CMoNbSi [No. 31] by DFT (PBEsol) → computed band-gap energy 0.00 eV